DFT results

a free-standing (201) film of 5 cation layers cut from antipolar orthorhombic (Pbca) ZrO2, indexed on a 10.1 × 5.3 × 5.1 Å cell, bare by r2SCAN+rVV10 (remark: not checked against measurements; it may have no barrier to the lower form; only metastable; the k-mesh can miss a band edge) → depth of the bulk conduction band minimum below the higher of the two surface vacuum levels 2.62 eV, electron affinity measured from the bulk EC to the lower of the two surface vacuum levels 2.33 eV
freestanding (010)-oriented monoclinic HfO2 (P21/c) thin film with a thickness of 6 cation layers, 2 NH3 adsorbed on each surface per 26 Å² cell by one-shot HSE06 on r2SCAN+rVV10 orbitals and geometries (remark: not checked against measurements; sensitive to the arrangement of H; the k-mesh can miss a band edge) → electron affinity (EA) based on the bulk conduction band edge, averaged over the top and bottom surfaces -0.30 eV